Simulation summary

At the r²SCAN+rVV10 shifted to the HSE06 gap level, C14H13N5O5 [P-1, No. 2] shows a refractive index n (λ → ∞) of 1.91, an ε∞ of 3.65, an index of refraction at 589 nm of 2.18, an optical birefringence (λ → ∞) of 0.805, a birefringence Δn at 589 nm of 1.369 and an E_onset (direct absorption, α = 1/μm) of 2.62 eV.
At the r²SCAN shifted to the HSE06 gap+SOC level, Rb2UF8 [Imm2, No. 44] shows a refractive index n (λ → ∞) of 1.59, an ε∞ of 2.53, an index of refraction at 589 nm of 1.62, an optical birefringence (λ → ∞) of 0.045, a birefringence Δn at 589 nm of 0.049 and an Abbe number (νd) of 24.